{"compound": "Ge-H cleavage in Ge(GeH3)2(OH)-H by F⁻ (Ge cluster model, aqueous)", "system": "associative alternative to the lowest reaction path identified, at 1 M etchant with 3 more explicit waters", "method": "PBE0-D3(BJ)/SMD//B3LYP-D4", "remark": "this method missed its lab check; rough, as a constrained structure stands in for a saddle; ωB97M-V's barriers for Ge and SiGe are far above those from measured etch rates", "effective activation Gibbs energy at 25 °C (maximum rise above the lowest preceding minimum, reactants included) [kJ mol⁻¹]": 143.2}
{"compound": "reaction Al(C2H5)2* + TiF4* → Al(C2H5)2F* + TiF3* on the Al-terminated Al3Ti(110) surface", "method": "harmonic transition-state theory on RPBE//rev-vdW-DF2", "remark": "further bonds break past the saddle", "log10 k_fwd (s⁻¹ per site, unit coverages) at 200 °C": 4.9, "log10 k_fwd (s⁻¹ per site, unit coverages) at 300 °C": 6.2, "log10 k_fwd (s⁻¹ per site, unit coverages) at 400 °C": 7.1, "log10 of the reverse rate constant in s⁻¹ at 300 °C, per site at unit coverages": 10.8}